Calculated properties

magnesium mercury cadmium selenide MgHg2CdSe4 [I-42m], (110) facet, top layer Hg2Se2, then MgCdSe2, from the bulk band edges / r2SCAN+rVV10 / electron affinity χ: 5.4 eV